Computed values

formula  system  theory  remark  transition level above valence band of amorphous InGaZnO4 (+1/0) [eV]
near-interface oxygen vacancy in a-SiO2/a-InGaZnO4  1.6 Å from interface 1 in a-SiO2, coordinated by 2 Si and 1 Zn  TASK  one site in one model; a metastable level in HSE06; a nearby site is lower; a lower state of another sort isn't counted; the same calculation in HSE06 missed its lab check  0.55